tetragonal Rb₄CrSe₄ (P4₂/nmc) | r2SCAN+rVV10 | average Bader charge of Rb 0.80 e | average Bader charge of Cr 1.22 e | average Bader charge of Se -1.10 e
LaPtBi (P63mc) | r2SCAN+rVV10 | ρ × λ (worst axis) 355 ×10⁻¹⁶ Ω m²
Ni3PdSe6 (R3) | HSE06 hybrid DFT | calculated band gap 0.00 eV
hexagonal HfCu₂Zn₃ (P6₃/mmc) | r2SCAN meta-GGA | spectral reflectance R(λ) at 450 nm 41 % | spectral reflectance R(λ) at 550 nm 61 % | spectral reflectance R(λ) at 633 nm 64 % | spectral reflectance R(λ) at 650 nm 65 %
triclinic Na₂AgHgF₈ (P-1) | HSE06 hybrid DFT | calculated min. direct gap 2.94 eV | calculated band gap in the presence of spin-orbit coupling 2.22 eV
Ag2CoTi2S6 (C2/m) | HSE06 hybrid DFT | calculated band gap 1.36 eV
CsCoInF6 (Imma) | r2SCAN+U | electron DOS effective mass 0.60 m0 | effective density of states at the conduction band edge at room temperature 1.2e+19 cm⁻³ | energy difference from the first conduction band to the next with the same spin 0.88 eV | hole effective mass 8.5 m0 | m_dh* 9.7 m0 | effective valence band density of states (300 K) 7.6e+20 cm⁻³
hexagonal K₂S₂ (P6₃/mmc) | r2SCAN+rVV10 | ab-plane hole mass 2.3 m0 | c-axis hole effective mass 1.1 m0
monoclinic Sr₃In₂Al₂ (C2/m) | r2SCAN meta-GGA | average Bader charge of Sr 1.33 e | average Bader charge of In -1.36 e | average Bader charge of Al -0.64 e
sudburyite (PdSb) (P6₃/mmc) | r2SCAN meta-GGA | Fermi-level density of states g(E_F) in the presence of SOC 0.41 per eV per atom
Cr3B4 (Immm) | r2SCAN meta-GGA | modulus of rigidity (G) 195 GPa | modulus of elasticity 449 GPa | Poisson's coefficient ν 0.15 | density 5.77 g cm⁻³ | bulk modulus 205 GPa | elastic anisotropy index Aᵁ 0.59 [experimental value: density = 5.76 g/cm³ (orthorhombic)]
monoclinic Y₂Cu₂Ga₃ (C2/m) | r2SCAN meta-GGA | plasma frequency 3.69 eV | Fermi-surface rms average of v_F 4.93 ×10⁵ m/s | interconnect figure of merit ρλ 19.4 ×10⁻¹⁶ Ω m² | lowest plasma frequency ω_p 3.16 eV | Drude plasma energy (maximum over directions) 4.18 eV | resistivity × MFP along the best axis 15.6 ×10⁻¹⁶ Ω m²